Calculated properties

Calculations on a Zn atom (bonded to 3 O at 2.00 to 2.07 Å and 1 S at 2.56 Å; bonded to the added S; 2.7 Å into the amorphous InGaZnO4 from the interface) at an O vacancy with added S (charge 0; 1.5 Å into the amorphous InGaZnO4 from the interface) in a stack of amorphous SiO2 film on amorphous InGaZnO4 with PBEsol ΔSCF on HSE06 geometries (remark: atoms' shifts narrowly missed their lab check; one small model of the interface) yield a core-level Zn 2p binding-energy shift (relative to the same atom without the defect) of -0.10 eV, an initial-state part of the Zn 2p shift (relative to the same atom without the defect) of 0.05 eV and a final-state (screening) part of the Zn 2p shift (relative to the same atom without the defect) of -0.15 eV.
With PBEsol on r2SCAN geometries, we obtain for an isolated Ni atom dissolved in a-SiOC (9% C, no H) (q = +1 e, averaged over the simulation cells) (remark: not checked against measurements; the glass is a bond-switching model) a barrier to migrate 10 Å from its lowest site of 1.17 eV.
With transition-state theory with Eckart tunneling on ωB97M-V//ωB97X-D3(BJ), we obtain for the gas-phase formation of Al(C2H5)F2 and C2H6 from Al(C2H5)2F and HF by protonolysis (remark: this method missed its lab check on rates; overstated, as the saddle lies below the reactants) a log10 of the reaction probability per collision (100 °C, high-pressure limit) of -1.3, a log10 of the reaction probability per collision (200 °C, high-pressure limit) of -1.9, a log10 of the reaction probability per collision (300 °C, high-pressure limit) of -2.3 and a log10 of the reaction probability per collision (400 °C, high-pressure limit) of -2.6.
With DD-PBE0 on HSE06 geometries, we obtain for Hf on Al's site next to a vacancy of Al in wurtzite AlN in P63mc (charge -1, spin 1/2, about C1 symmetry, nucleus: N with 3 Al at 1.87 to 1.89 Å, with the most spin) an isotropic ¹⁴N hyperfine coupling a of 28.6 MHz, an axial ¹⁴N hyperfine coupling b (A∥ = a + 2b) of 37.7 MHz, a quadrupole coupling eQVzz/h of ¹⁴N of 5.53 MHz and a net spin on the atom (in its Voronoi cell) of 0.835 electrons.
Calculations on Al on Si's site next to Al on Si's site in alpha-quartz SiO2 in P3221 (in its lowest form at each charge) with HSE06 (remark: the supercell may bias an open shell's anisotropy; not checked against measurements) yield a change in formation energy at a hydrostatic volume change of -1.5% (charge +1, Fermi level at the valence band top) of 65 meV, a change in formation energy at a hydrostatic volume change of +1.5% (charge +1, Fermi level at the valence band top) of -66 meV, a change in formation energy at -2% biaxial strain in the (001) plane (charge +1, Fermi level at the valence band top) of 245 meV, a change in formation energy at +2% biaxial strain in the (001) plane (charge +1, Fermi level at the valence band top) of -275 meV, a change in formation energy at -1% strain under uniaxial stress along [100] in the most favourable orientation (charge +1, Fermi level at the valence band top) of 24 meV and a change in formation energy at +1% strain under uniaxial stress along [100] in the most favourable orientation (charge +1, Fermi level at the valence band top) of -77 meV.
Calculations on SiH2I2* ⟶ SiH2I* + I* on a 5.1 nm⁻² F-precovered, Si-terminated IrSi(011) surface (b < a < c) (periodic surface cell of 1.57 square nanometres) with r2SCAN+rVV10//rev-vdW-DF2 (remark: not checked against measurements; it may split as it lands; a bond is so stretched that an adsorbate may be little more than its pieces; an adsorbed state may be short-lived) yield a reaction energy (each species adsorbed separately) of -2.26 eV.
Calculations on an In atom (bonded to 5 O at 2.06 to 2.33 Å) in amorphous In-Ga oxide (In:Ga = 1:5) (defect-free, quenched sample 7) with r2SCAN (remark: such values missed their lab check, which had only other elements; a learned potential made the glass) yield a quadrupole coupling C_Q of ¹¹⁵In of 200 MHz and a field-gradient asymmetry η of 0.62.
With HSE06 on r2SCAN geometries, we obtain for an In atom (bonded to 6 O; 3.60 Å from the defect) at an O vacancy (charge 0; the missing O was bonded to 3 In and 1 Ga; nearest metals In at 1.7 Å, In at 2.0 Å, Ga at 2.4 Å, In at 2.7 Å and In at 3.6 Å) in amorphous In-Ga-O with In:Ga = 3:1 (remark: such values missed their lab check, which had only other elements; a learned potential made the glass) a quadrupole coupling C_Q of ¹¹⁵In of 201 MHz.